DFT-r2SCAN run on an O vacancy near the interface of monoclinic HfO2(001) on amorphous SiO2, 0.8 Å into the monoclinic HfO2 from interface 2 (remark: one site in one model; a metastable level in HSE06; the defect moves or rebonds away from this site; the same calculation in HSE06 missed its lab check) finished: Fermi level above the monoclinic HfO2 VBM at which charge states +2 and +1 have equal formation energy = 3.73 eV, Fermi level above the monoclinic HfO2 VBM at which charge states +1 and 0 have equal formation energy = 3.57 eV